{"compound": "Ba2PbMnO6", "space_group": "P-3m1", "system": "spins up-up-down", "method": "LDA+U", "remark": "doubtful", "energy relative to the ferromagnetically initialized state [meV per Mn atom]": -11.70}